Crystal & Symmetry & System & Functional & Result \\
\hline
Mn-Ru compound Mn$_{3}$Ru & Cmcm & - & DFT (r2SCAN) & ΔE for the lowest-energy site swap of two unlike atoms 0.56 eV \\
Cr$_{5}$Al$_{2}$C$_{3}$ (chromium aluminum carbide) & R$\bar{3}$m & (01$\bar{1}$2) facet & DFT (r2SCAN) & surface energy per unit area 1.80 J/m^2 \\